Simulation summary

Li3LaAs2 (P-3m1) / r²SCAN / heat capacity per unit mass at constant volume and 298 K: 0.432 J/g·K
CaHf(BO3)2 (R-3) / r²SCAN / heat capacity per unit mass at constant volume and 298 K: 0.475 J/g·K
BeS (P63mc) / r²SCAN / heat capacity per unit mass at constant volume and 298 K: 0.877 J/g·K
botallackite (Cu2(OH)3Cl) / r²SCAN+rVV10 / heat capacity per unit mass at constant volume and 298 K: 0.655 J/g·K
BaSrMgSb2 (Cmc21) / r²SCAN+rVV10 / heat capacity per unit mass at constant volume and 298 K: 0.245 J/g·K
Cs2AsOF5 (I4mm) / r²SCAN / heat capacity per unit mass at constant volume and 298 K: 0.412 J/g·K
AgCuGa2Te2Se2 (C2) / r²SCAN+rVV10 / heat capacity per unit mass at constant volume and 298 K: 0.264 J/g·K
BaAl4Sb2O12 (I4/m) / r²SCAN / heat capacity per unit mass at constant volume and 298 K: 0.477 J/g·K
CsErSiS4 (P212121) / r²SCAN+rVV10 / heat capacity per unit mass at constant volume and 298 K: 0.338 J/g·K
Ag2CdSiTeS3 (Cm) / r²SCAN / heat capacity per unit mass at constant volume and 298 K: 0.314 J/g·K
KZn2(BO3)Cl2 (R32) / r²SCAN / heat capacity per unit mass at constant volume and 298 K: 0.578 J/g·K
SrMg5Sb4 (P-3m1) / r²SCAN+rVV10 / heat capacity per unit mass at constant volume and 298 K: 0.340 J/g·K